PET-OMat-S (machine-learned potential) run on Cd₅Hg₂Te₇ [No. 160] finished: lowest zone-centre optic mode frequency (negative when imaginary) = 14.59 cm⁻¹
r2SCAN+D3(BJ) run on C₇H₈Se [No. 4] finished: lowest zone-centre optic mode frequency (negative when imaginary) = 26.45 cm⁻¹
PET-OMAD-S (machine-learned potential) run on LaPdZn2Si [Imm2] (remark: doubtful: it relaxed to a cell whose proportions differ from the given one's by over 8%) finished: lowest zone-centre optic mode frequency (negative when imaginary) = 78.28 cm⁻¹
vdW-DF-C09 run on MgIrNiGa [No. 216] finished: lowest zone-centre optic mode frequency (negative when imaginary) = 164.2 cm⁻¹
r2SCAN run on PbOsF₆ [No. 148] (remark: doubtful: the run may have ended in a false, metastable or unconverged electronic or spin state) finished: lowest zone-centre optic mode frequency (negative when imaginary) = -950.5 cm⁻¹
PBEsol run on YScTl₂Te₄ [No. 10] finished: lowest zone-centre optic mode frequency (negative when imaginary) = 30.66 cm⁻¹
BLYP+D3 run on GeGaBiSe [No. 156] (remark: doubtful: it relaxed to a cell whose proportions differ from the given one's by over 8%) finished: lowest zone-centre optic mode frequency (negative when imaginary) = 45.96 cm⁻¹
rev-vdW-DF2 run on AgAuI₄ [No. 12] finished: lowest zone-centre optic mode frequency (negative when imaginary) = 27.60 cm⁻¹, reflectance at 589 nm = 12.43 %, real refractive index (589 nm) = 1.367, optical extinction coefficient at a wavelength of 589 nm = 0.801, real refractive index (193 nm) = 1.313, optical extinction coefficient at a wavelength of 193 nm = 1.337
PBEsol run on HgCu₈ [No. 139] finished: lowest zone-centre optic mode frequency (negative when imaginary) = 98.77 cm⁻¹
LDA run on LiVPtCd [No. 216] finished: lowest zone-centre optic mode frequency (negative when imaginary) = 175.4 cm⁻¹
PET-OMat-S (machine-learned potential) run on Y₂HfZrRh₁₂ [No. 139] finished: lowest zone-centre optic mode frequency (negative when imaginary) = 89.79 cm⁻¹
PET-OMat-S (machine-learned potential) run on RuNi7Si8 [Cm] finished: lowest zone-centre optic mode frequency (negative when imaginary) = 51.13 cm⁻¹
SG4 run on Y₃Ru₂Au [No. 123] finished: lowest zone-centre optic mode frequency (negative when imaginary) = 60.71 cm⁻¹
PBEsol run on MgScAlTe₄ [No. 82] finished: lowest zone-centre optic mode frequency (negative when imaginary) = 45.37 cm⁻¹, ε∞ (isotropic average) = 7.668, long-wavelength index of refraction (isotropic average) = 2.769
rVV10 run on MnCoSe2 [P-4m2] (remark: doubtful) finished: lowest zone-centre optic mode frequency (negative when imaginary) = 106.1 cm⁻¹
LDA run on GaAlPSb [No. 156], +1.12% [0001]/[112̄0] shear strain finished: lowest zone-centre optic mode frequency (negative when imaginary) = 53.99 cm⁻¹
MACE-MPA-0 (machine-learned potential) run on Sr₂PdAg [No. 225] finished: lowest zone-centre optic mode frequency (negative when imaginary) = 46.18 cm⁻¹
MACE-MPA-0 (machine-learned potential) run on In₄AlN₂As₃ [No. 8] (remark: doubtful) finished: lowest zone-centre optic mode frequency (negative when imaginary) = 28.53 cm⁻¹
PBEsol run on Au₄NiGa [No. 65] finished: lowest zone-centre optic mode frequency (negative when imaginary) = 57.76 cm⁻¹
MACE-MPA-0 (machine-learned potential) run on Lu₃CuSnSe₇ [No. 173] (remark: doubtful) finished: lowest zone-centre optic mode frequency (negative when imaginary) = 20.23 cm⁻¹
PET-OMat-S (machine-learned potential) run on RuCo₂CuAl₄ [No. 139] finished: lowest zone-centre optic mode frequency (negative when imaginary) = 136.7 cm⁻¹
PET-OMat-S (machine-learned potential) run on Pt₃Cu₄Sn [No. 12] finished: lowest zone-centre optic mode frequency (negative when imaginary) = 61.89 cm⁻¹
PET-OMat-S (machine-learned potential) run on Ir2CoNiSi2 [P3m1] finished: lowest zone-centre optic mode frequency (negative when imaginary) = 61.36 cm⁻¹
PBEsol run on YbSbO₄ [No. 141] finished: lowest zone-centre optic mode frequency (negative when imaginary) = 49.57 cm⁻¹